Computed values

- cubic Au1 In1 Pd1 Zr1 (F-43m): r2SCAN bulk modulus 146 GPa
- monoclinic V5C3H2 (C2/m): r2SCAN bulk modulus 248 GPa
- Ni3PtN (Pm-3m): r2SCAN bulk modulus 239 GPa
- cubic Pt1 Sb1 Si1 (P213): r2SCAN bulk modulus 134 GPa
- rock-salt HgS (Fm-3m): r2SCAN+rVV10 bulk modulus 83 GPa; vs experiment: HgS (α (cinnabar), P3121): bulk modulus = 19.4 GPa (298 K)
- orthorhombic Ca1 O4 Rh2 (Pnma): r2SCAN bulk modulus 203 GPa
- rhombohedral Al4 C5 Hf2 (R-3m): PBE bulk modulus 187 GPa
- tetragonal Mg2 Mn1 O4 (P4122): r2SCAN+U bulk modulus 166 GPa